DFT results

Q: What does DFT (r2SCAN) give for PrCo2Ge2 (space group I4/mmm) (remark: 4f moments left out)?
A: The maximum on-site magnetic moment is 1.12 Bohr magnetons, the μ0M is 0.00 T, the magnitude of the spin polarisation P at the Fermi energy is 0.0 % and the energy change from FM to the most stable non-FM ordering is -30 meV per magnetic atom.

Task: estimate the DFT (r2SCAN) result for CsGdO2 (space group #194).
Answer: maximum on-site magnetic moment 6.87 Bohr magnetons, μ0M 0.00 T and energy change from FM to the most stable non-FM ordering -4 meV per magnetic atom